crystal; space group; case; theory; result
AgNiZn2; P4/mmm; on the lattice of RhNiZn2; SOGGA; "average DOS within approximately ±0.2 eV of the Fermi level 0.405 states/eV per atom; avg. Fermi velocity vF 7.430 10⁵ m/s; maximum spin magnetic moment on a single atom 0.000 Bohr magnetons"
HfScZn2; Fm-3m; on the lattice of HfTiZn2; WC; "average DOS within approximately ±0.2 eV of the Fermi level 0.889 states/eV per atom; avg. Fermi velocity vF 2.573 10⁵ m/s"
In5NP3As; Imm2, orthorhombic; -; GGA-PBEsol; average volume per atom 23.6 Å3/atom
CaWO4; I41/a; +3.38% shear strain between [110] and [001]; optB86b-vdW; calculated band gap 4.27 eV